| Formula | Functional | Result |
|---|---|---|
| MAX-phase Ti2GaN(0001) deposited on 4H SiC(0001)B, coincidence cell 3 | r2SCAN+rVV10 | smallest cross-interface atomic separation 2.27 angstrom; interface dipole Δ -0.278 eV |
| orthorhombic Cr3C2(001) deposited on cubic CuI(110) | r2SCAN+rVV10 | smallest cross-interface atomic separation 2.03 angstrom; interface dipole Δ 0.918 eV |
| fcc Ag(110) deposited on cubic In2O3(110) | r2SCAN+rVV10 | smallest cross-interface atomic separation 2.28 angstrom; interface dipole Δ -0.304 eV |
| I-4 Zr3Te(110) on F-43m AlAs(110) | r2SCAN+rVV10 | smallest cross-interface atomic separation 2.70 angstrom; interface dipole Δ -0.629 eV |
| cubic CaS(100) deposited on cubic C(100) | r2SCAN+rVV10 | smallest cross-interface atomic separation 1.83 angstrom |
| Cmcm NiB(010) on Ia-3 In2O3(110) | r2SCAN+rVV10 | smallest cross-interface atomic separation 2.03 angstrom; interface dipole Δ 0.552 eV |
| L10 NbIr(110) deposited on cubic BaZrO3(110) | r2SCAN+rVV10 | smallest cross-interface atomic separation 2.11 angstrom; interface dipole Δ 1.79 eV |
| D03 LaMg3(100) deposited on cubic CaO(100), coincidence cell 2 | r2SCAN+rVV10 | smallest cross-interface atomic separation 2.08 angstrom; interface dipole Δ 2.12 eV |
| P6/mmm LaCu2(10-11) on Pm-3m SrTiO3(100) | r2SCAN+rVV10 | smallest cross-interface atomic separation 2.51 angstrom; interface dipole Δ -0.798 eV |
| body-centered tetragonal In(110) deposited on cubic GaSb(100), coincidence cell 4 | r2SCAN+rVV10 | smallest cross-interface atomic separation 2.65 angstrom |
| rhombohedral Ti8C5(01-12) deposited on tetragonal AlInAs2(100) [zincblende (110)] | r2SCAN+rVV10 | smallest cross-interface atomic separation 2.03 angstrom; interface dipole Δ -0.609 eV |
| cubic BaNbO3(100) deposited on cubic Ar(100) | r2SCAN+rVV10 | smallest cross-interface atomic separation 2.98 angstrom; interface dipole Δ 0.789 eV |
| tetragonal CrO2(100) deposited on cubic VN(100) | r2SCAN+rVV10 | smallest cross-interface atomic separation 1.81 angstrom; contact potential difference Φ(CrO2) − Φ(VN) 2.69 eV |
| fcc Pt(110) deposited on cubic CsPbF3(110) | r2SCAN+rVV10 | smallest cross-interface atomic separation 2.10 angstrom; interface dipole Δ 1.29 eV |
| fcc Al(110) deposited on zinc-blende BeTe(110) | r2SCAN+rVV10 | smallest cross-interface atomic separation 2.48 angstrom; interface dipole Δ -0.229 eV |
| P-3m1 PtSe2(0001) on P-3m1 MgO2H2(0001) | r2SCAN+rVV10 | smallest cross-interface atomic separation 2.44 angstrom; interface dipole Δ 0.445 eV |